{"formula": "HfN₈Sc₆Ti₃", "sg": "Cm", "xc": "MACE-MPA-0 (machine-learned potential)", "aggregate shear-wave velocity V_S [km s⁻¹]": 3.732, "θ_D from elastic constants [K]": 538.4}